DFT results

PbZnTe$_2$ (space group R$\bar{3}$m), at 1.5 GPa; AM05; DOS within ~0.2 eV of E$_F$ 0.207 states/eV per atom; average Fermi velocity 5.730 10⁵ m/s
Ti6PdSe2 (space group P-62m), on the lattice of Zr6PdSe2; r²SCAN; DOS within ~0.2 eV of E$_F$ 0.754 states/eV per atom; Voigt–Reuss–Hill shear modulus 30.35 GPa; E$_{VRH}$ 73.88 GPa; single-crystal elastic constant C11 83.82 GPa; single-crystal elastic constant C12 26.60 GPa; single-crystal elastic constant C13 20.53 GPa
ScHf2VC4 (space group P2/m), on the lattice of ScHf2TaC4; r²SCAN; DOS within ~0.2 eV of E$_F$ 0.179 states/eV per atom
CoIn2Si2 (space group C2/m), on the lattice of CoAl2Si2; PBEsol; DOS within ~0.2 eV of E$_F$ 0.340 states/eV per atom
YCuAl$_4$Ge$_2$ (space group R$\bar{3}$m); PBEsol; DOS within ~0.2 eV of E$_F$ 0.174 states/eV per atom; Voigt–Reuss–Hill shear modulus 56.86 GPa; E$_{VRH}$ 140.5 GPa; single-crystal elastic constant C11 168.1 GPa; single-crystal elastic constant C12 58.24 GPa; single-crystal elastic constant C13 45.79 GPa
W$_3$Au (space group Pm$\bar{3}$n); AM05 (remark: doubtful); DOS within ~0.2 eV of E$_F$ 0.625 states/eV per atom
ScWO4 (space group Cmmm); LDA; DOS within ~0.2 eV of E$_F$ 0.367 states/eV per atom
Y2BiO2 (space group I4/mmm), at 5 GPa; r²SCAN; DOS within ~0.2 eV of E$_F$ 0.114 states/eV per atom
hexagonal TaB$_2$, uniaxial strain ∥ [11$\bar{2}$0]: +1.2%; r²SCAN; DOS within ~0.2 eV of E$_F$ 0.323 states/eV per atom; average Fermi velocity 8.969 10⁵ m/s; energy difference ΔE with respect to the unstrained lattice 2.090 meV/atom; uniaxial stress (+ tensile, − compressive) 5.883 GPa
CaIn$_2$Sb (space group P4/mmm); LAK; DOS within ~0.2 eV of E$_F$ 0.399 states/eV per atom
TiB2 (space group P6/mmm), on the lattice of CrB2; r2SCAN+SOC; DOS within ~0.2 eV of E$_F$ 0.108 states/eV per atom
BaMn$_2$Pb$_2$ (space group I4/mmm), in the unit cell of BaMn$_2$Sn$_2$; vdW-DF-cx; DOS within ~0.2 eV of E$_F$ 0.372 states/eV per atom; largest on-site spin moment 3.498 Bohr magnetons